{"formula": "reaction cymene* → cyclo[C(C(CH3)2)CHCHC(CH3)CHCH]* + H* on Ru(0001)", "case": "cymene: p-cymene", "xc": "harmonic transition-state theory on r2SCAN+rVV10//rev-vdW-DF2", "remark": "the same calculation in rev-vdW-DF2 missed its lab check on barriers", "log10 of the forward rate coefficient in s⁻¹ at 200 °C": 12.5, "log10 of the forward rate coefficient in s⁻¹ at 300 °C": 12.6, "log10 of the forward rate coefficient in s⁻¹ at 400 °C": 12.6, "log10 of the site-normalized backward rate constant in s⁻¹ at unit coverages, 300 °C": 5.6, "log₁₀ of the surface reaction probability per collision from the gas phase at 300 °C": 0.0}